SOGGA run on TaPd6Al (#123) finished: density of states within about 0.4 eV of the Fermi level = 0.219 states/eV per atom
optPBE-vdW run on Zr6FeSi2 (#157), neutral Va_Zr center (14-fold site), cell size N_atoms = 27 finished: density of states within about 0.4 eV of the Fermi level = 1.015 states/eV per atom
DFT (PBEsol) run on Ir5GaAl4 (P4/mmm), neutral Ir vacancy (site 1 of 3), 40-atom cell finished: density of states within about 0.4 eV of the Fermi level = 0.257 states/eV per atom
r2SCAN+SOC run on AgSn4Sb5 (#139), Ge_Sn center (site 2 of 2), on 1 of 20 sublattice sites (remark: doubtful: the cells may differ in a second way, such as a distortion that only some of them made, so their differences needn't come from the stated change) finished: density of states within about 0.4 eV of the Fermi level = 0.458 states/eV per atom
DFT (PBEsol) run on AlB2-type NbB2, Ni_Nb center, on 1 of 8 sublattice sites finished: density of states within about 0.4 eV of the Fermi level = 0.284 states/eV per atom
rev-vdW-DF2 run on TaMoS2Te2, freestanding sheet finished: density of states within about 0.4 eV of the Fermi level = 0.623 states/eV per atom
optB88-vdW run on Ta2PdS6 (#12), Br_S center (site 2 of 3), on 1 of 18 sublattice sites finished: density of states within about 0.4 eV of the Fermi level = 0.166 states/eV per atom
DFT (LDA) run on Ca2AgZn3Sn4 (C222), Ga substituting for Sn (site 2 of 3), 1 in 12 finished: density of states within about 0.4 eV of the Fermi level = 0.259 states/eV per atom
BEEF-vdW run on Co2FeSi (Fm-3m), Pd substituting for Si, 1 in 8 finished: density of states within about 0.4 eV of the Fermi level = 0.765 states/eV per atom, net spin moment of the cell = 43.36 μB, largest spin moment on one atom = 2.854 μB
DFT (r2SCAN) run on Sc4GeS2 (#11), Al_Ge center, on 1 of 4 sublattice sites finished: density of states within about 0.4 eV of the Fermi level = 0.610 states/eV per atom
r2SCAN+rVV10 run on Ta2Mn3Ge (#194), neutral Va_Ta center, cell size N_atoms = 36 finished: density of states within about 0.4 eV of the Fermi level = 0.809 states/eV per atom, spin polarisation near the Fermi level = 8.29 %, net spin moment of the cell = 26.84 μB, largest spin moment on one atom = 2.101 μB
DFT (PBEsol) run on Be7FeCu8 (#65), pair arrangement: intermediate finished: density of states within about 0.4 eV of the Fermi level = 0.391 states/eV per atom, spin polarisation near the Fermi level = -34.09 %, net spin moment of the cell = 4.067 μB, largest spin moment on one atom = 2.164 μB